Simulation summary

[DFT (LDA)] trigonal W3NbS4Se4 in P3m1, neutral missing W atom (V_W) (site 2 of 3), 36-atom simulation cell: electronic density of states near the Fermi level (within about 0.4 eV) = 0.382 states/eV per atom
[DFT-PBEsol] MgSi in P-1: electronic density of states near the Fermi level (within about 0.4 eV) = 0.305 states/eV per atom
[DFT-PBE] Ge2SiC in R3m, P substituting for Si, 1 in 7: electronic density of states near the Fermi level (within about 0.4 eV) = 0.146 states/eV per atom
[rev-vdW-DF2] trigonal GaCCl in P-3m1, neutral Ga self-interstitial (Ga_i), 24-atom simulation cell: electronic density of states near the Fermi level (within about 0.4 eV) = 0.146 states/eV per atom
[BLYP] trigonal Hf2CN in P-3m1: electronic density of states near the Fermi level (within about 0.4 eV) = 0.292 states/eV per atom
[DFT (r2SCAN)] niobium gallium carbide MAX phase, neutral Ga self-interstitial (Ga_i), 32-atom simulation cell: electronic density of states near the Fermi level (within about 0.4 eV) = 0.388 states/eV per atom
[rVV10] trigonal Ge2InSbTe5 in P3m1: electronic density of states near the Fermi level (within about 0.4 eV) = 0.339 states/eV per atom
[DFT-PBE] tetragonal SnMg2PCl3 in P4/mmm, Sb substituting for Sn (Sb_Sn), 1 in every 4 substituted: electronic density of states near the Fermi level (within about 0.4 eV) = 0.160 states/eV per atom
[DFT (LDA)] TiSn3Se8 in C2/m, Sb substituting for Se (site 3 of 4), 12.5% Sb: electronic density of states near the Fermi level (within about 0.4 eV) = 0.326 states/eV per atom
[DFT-PBEsol] L12 Fe3Ga in Pm-3m, Zn substituting for Ga, 25% Zn: electronic density of states near the Fermi level (within about 0.4 eV) = 0.701 states/eV per atom, spin polarization near the Fermi level = -17.11 %, total magnetization of the cell = 27.38 μ_B, largest on-site spin moment = 2.300 μ_B
[RPBE] rock salt zirconium(III) nitride in Fm-3m, Nb substituting for Zr (Nb_Zr), dopant: Nb, 25%: electronic density of states near the Fermi level (within about 0.4 eV) = 0.417 states/eV per atom
[DFT (LDA)] hexagonal intermetallic LaPd2In in P63/mmc, Lu substituting for La (Lu_La), 1 in every 8 substituted: electronic density of states near the Fermi level (within about 0.4 eV) = 0.524 states/eV per atom
[DFT (LDA)] tetragonal Pt5SbSi in P4/mmm: electronic density of states near the Fermi level (within about 0.4 eV) = 0.421 states/eV per atom
[DFT-PBE] trigonal PtSeTe in P3m1, neutral Pt self-interstitial (Pt_i), 27-atom simulation cell: electronic density of states near the Fermi level (within about 0.4 eV) = 0.384 states/eV per atom
[DFT-PBE] tetragonal Pd5CdAs (palladium cadmium arsenide) in P4/mmm: electronic density of states near the Fermi level (within about 0.4 eV) = 0.379 states/eV per atom
[DFT (r2SCAN)] TaWN2 in Pmm2, C substituting for N (next to 2 Ta and 4 W), 16.7% C: electronic density of states near the Fermi level (within about 0.4 eV) = 0.302 states/eV per atom